Calculated properties

When a neutral Si vacancy (site 3 of 5) in SnSi5C2Ge4 (P1) (24-atom cell) is calculated with DFT (PBEsol) (remark: doubtful: it relaxed to a cell whose proportions differ from the given one's by over 8%), the density of states within about 0.4 eV of the Fermi energy is 0.228 states/eV per atom.